(113) AgAu₅Si surface (P4/mmm) by r²SCAN => work function 5.0 eV